Ca2NiTeO6 (P21/c) was studied in r2SCAN+U, where its ΔEf equals -2.24 eV atom⁻¹.